## Ca2Cu2Te3 in #12, no spin
r²SCAN results
E_form: -1.11 eV per atom

## Bi2Fe2O5 in #143
r²SCAN+U+rVV10 results
E_form: -1.34 eV per atom

## Cu2FP in #2
r²SCAN+rVV10 results
E_form: -0.83 eV per atom

## CdIn2Sb4Sn in #17
r²SCAN+rVV10 results
E_form: -0.12 eV per atom

## Bi2Li3Na in #164
optB86b-vdW results
E_form: -0.35 eV per atom

## La2PtO5 in P42/m
r²SCAN results
E_form: -2.58 eV per atom

## AsNOTh2 in #156
r²SCAN+rVV10 results
E_form: -2.57 eV per atom

## Co12Ni in #148
r²SCAN results
E_form: 0.01 eV per atom

## AgBi4GaSn2 in #8
r²SCAN+rVV10 results
E_form: 0.01 eV per atom

## iron(III) oxychloride in #29
r²SCAN+U results
E_form: -1.33 eV per atom
lab value: FeOCl (Pmmn): formation enthalpy = -1.43 eV/atom (298 K)

## CoHf2Mn3 in #194
r²SCAN results
E_form: -0.20 eV per atom

## GaN3Zn3 in #29
r²SCAN results
E_form: -0.17 eV per atom